DFT results

rSCAN gives MnSe [No. 194] (biaxially strained by +1.5% in the (10-10) plane) a maximum local spin moment of 4.110 Bohr magnetons. LAK gives Cs2NiO2 [I4/mmm] a maximum local spin moment of 1.310 Bohr magnetons. PBE+U predicts that AgEu<sub>2</sub>Ge<sub>3</sub> [No. 70] has a maximum local spin moment of 6.750 Bohr magnetons. PBE predicts that CaMnO2 [C2/m] (-0.8% biaxial strain in the (001) plane) has a maximum local spin moment of 4.415 Bohr magnetons, a ΔE vs. the undeformed cell of 1.411 meV per atom and a ⟨σ<sub>∥</sub>⟩ (tension positive) of -2.042 GPa. rev-vdW-DF2+U gives Ti3VO8 [Cm] a maximum local spin moment of 1.006 Bohr magnetons. PBE+U predicts that F<sub>6</sub>LiSrV [No. 163] has a maximum local spin moment of 1.890 Bohr magnetons. PBE+D3(BJ) predicts that CdMnAsCl [P3m1] (on the lattice of CdZnAsCl) has a maximum local spin moment of 4.206 Bohr magnetons. r²SCAN gives Sr3CoNb2O9 [C2] a maximum local spin moment of 2.700 Bohr magnetons. LAK gives Al<sub>2</sub>FeLa<sub>3</sub>O<sub>9</sub> [No. 123] (remark: doubtful) a maximum local spin moment of 4.025 Bohr magnetons. HSE06 predicts that MnTe<sub>2</sub>Zn [No. 8] has a maximum local spin moment of 4.397 Bohr magnetons. r²SCAN predicts that CrO<sub>6</sub>PdSr<sub>3</sub> [No. 15] has a maximum local spin moment of 3.600 Bohr magnetons. vdW-DF-cx predicts that AlAuMn<sub>3</sub>O<sub>8</sub> [No. 8] has a maximum local spin moment of 2.693 Bohr magnetons.